r²SCAN run on Na₂Mg₃Cl₈ (space group R3̄m) finished: electron effective mass m* = 0.41 m_e
r²SCAN run on K2PdF4 (space group C2/m) finished: electron effective mass m* = 6.90 m_e
r2SCAN+rVV10 run on C₁₄H₆N₄O₇ (space group P2₁) finished: electron effective mass m* = 15.00 m_e
r2SCAN+rVV10 run on C12H30IKN6O6 (space group R-3) finished: electron effective mass m* = 0.69 m_e
r²SCAN run on Lu₅Ru₂O₁₂ (space group C2/m) finished: electron effective mass m* = 11.00 m_e
r2SCAN+rVV10 run on K2HgGeSe4 (space group I-42m) finished: electron effective mass m* = 0.45 m_e
r2SCAN+U run on Ba₂NbVO₆ (space group I4/mmm) finished: electron effective mass m* = 0.65 m_e
r2SCAN+rVV10 run on TlRuH2F8 (space group C2/m) finished: electron effective mass m* = 25.00 m_e
r2SCAN+rVV10 run on C₄H₁₀N₄O₆ (space group P2₁/c) finished: electron effective mass m* = 10.00 m_e
r2SCAN+U run on Li₂MnGeO₄ (space group Pmn2₁) finished: electron effective mass m* = 0.46 m_e
r2SCAN+rVV10 run on BaCdGeS₄ (space group Fdd2) finished: electron effective mass m* = 1.30 m_e
r²SCAN run on YAc3P2N6 (space group P-3m1) finished: electron effective mass m* = 0.75 m_e
r2SCAN+rVV10 run on CsYMgSe₃ (space group Cmcm) finished: electron effective mass m* = 0.70 m_e
r2SCAN+rVV10 run on KReO2F4 (space group P-421m) finished: electron effective mass m* = 30.00 m_e
r2SCAN+rVV10 run on Sr₃P₄ (space group Fdd2) finished: electron effective mass m* = 0.81 m_e
r²SCAN run on Bi₂MgMnS₄Cl₂ (space group C2/m) finished: electron effective mass m* = 0.59 m_e
r2SCAN+rVV10 run on BaAcPSe (space group R3m) finished: electron effective mass m* = 0.38 m_e
r2SCAN+rVV10 run on NH₄Be(NH₃)F₃·NH₃ (space group P2₁2₁2₁) finished: electron effective mass m* = 0.57 m_e
r2SCAN+rVV10 run on C₈H₁₄I₂N₂ (space group Cmce) finished: electron effective mass m* = 17.00 m_e
r²SCAN run on Zn₄AsNBr₂ (space group I4̄) finished: electron effective mass m* = 0.18 m_e
r2SCAN+U run on K2CoV2O7 (space group P-421m) finished: electron effective mass m* = 18.00 m_e
r²SCAN run on BaCu2(AsO4)2 (space group P21/c) finished: electron effective mass m* = 11.00 m_e
r²SCAN run on zirconia (ZrO₂) (space group Pnma) finished: electron effective mass m* = 1.70 m_e
r2SCAN+U run on Ba₄MnTaO₈ (space group Cmmm) finished: electron effective mass m* = 1.40 m_e